Q: What does RPBE on rescaled r2SCAN geometries give for an isolated [100] nanowire with a diameter of 0.94 nm, made of Cu₃Al intermetallic (Pmmn, #59) (repeat unit Al₆Cu₁₈ (24 atoms), axes chosen so that a is shorter than b) (remark: not checked against measurements)?
A: The per-atom excess energy E_exc vs. bulk (0 K) is 0.435 eV per atom and the excess energy normalized by the nominal surface area at 0 K is 1.29 J/m².

Task: estimate the r2SCAN on HSE06 geometries result for a complex of O-site S and Hf-site Si in monoclinic HfO₂ (charge +1, spin 1/2, on the O site with 4 Hf at a mean 2.20 Å, about C1 symmetry, nucleus: S with 1 Si at 2.18 Å, 1 O at 2.35 Å and 3 Hf at 2.57 to 2.76 Å, part of the defect and with the most spin) (remark: this charge is never the stable one; the isotropic part lacks core polarization).
Answer: isotropic hyperfine parameter a for ³³S 52.8 MHz and dipolar part T of the ³³S hyperfine tensor (A∥ = A_iso + 2T) 49.7 MHz

Task: estimate the rev-vdW-DF2 result for the elementary step SiF₂CH₃* → SiFCH₃* + F* on the Si-terminated (210) surface of HfSi (cell with b < c < a) (remark: this method missed its lab check).
Answer: ETS − EIS, with the adsorbed reactant as initial state 0.21 eV

Q: What does r2SCAN+rVV10 give for the band of the rock of CH3 bonded to N (the 3rd highest in wavenumber of 4 such; one mode per cell) at the reacting site before the step NMe2* + H* → HNMe2 (earlier: HNMe2 dissociates at a bond to H) on clean (110) surface of molybdenum (supercell cross-section 1.1 nm²) (remark: such values missed their lab check in r2SCAN+rVV10)?
A: The harmonic normal-mode frequency is 1071 1/cm and the harmonic frequency of the deuterated isotopologue (D replacing H) is 825 1/cm.

Q: What does r2SCAN with half a core hole give for an O atom (of a hydroxyl; neighbours Zn at 1.96 Å (which has 4 O), In at 2.13 Å (5 O); H at 0.966 Å; 0.97 Å from the defect) at interstitial H (charge +1; as a hydroxyl; nearest metals Zn at 2.5 Å, In at 2.7 Å, Ga at 3.2 Å, Ga at 3.4 Å and Zn at 3.5 Å) in amorphous InGaZnO4 of low density (5.24 g/cm³) (remark: such values missed their lab check; a learned potential made the glass)?
A: The shift in the O K-edge absorption threshold with respect to the same atom without the defect is 2.46 eV and the O K-edge absorption centroid shift relative to the same atom without the defect is 1.43 eV.

Q: What does G₀W₀@r2SCAN + r2SCAN+rVV10 relaxation energies give for interstitial O in Al4Sb3As (P-43m) (an ordered alloy) (remark: a lower state may be missing; spin-orbit coupling matters here, and is left out; not converged with the cell's size; not checked against measurements)?
A: The (+/0) thermodynamic transition level above the valence band edge is 0.10 eV.

Q: What does harmonic transition-state theory on RPBE//rev-vdW-DF2 give for the reaction cod* + O* → cyclo[CH₂CH₂CHCHCH₂CHCHCH]* + OH* on Pt(111) (cod: 1,5-cyclooctadiene)?
A: The log10 of the site-normalized forward rate constant in s⁻¹ at unit coverages, 200 °C is 2.8, the log10 of the site-normalized forward rate constant in s⁻¹ at unit coverages, 300 °C is 4.6, the log10 of the site-normalized forward rate constant in s⁻¹ at unit coverages, 400 °C is 5.9 and the lg(k_rev/s⁻¹) at 300 °C, site-normalised, unit coverages is 2.4.

Q: What does ωB97X-D3(BJ) give for the gas-phase protolysis BCl(OCH3)2 + CH3OH → B(OCH3)3 + HCl?
A: The ΔrS(298 K, 1 bar) is -32.3 J/(mol K) and the vibrational zero-point term in ΔrH is -6.8 kJ/mol.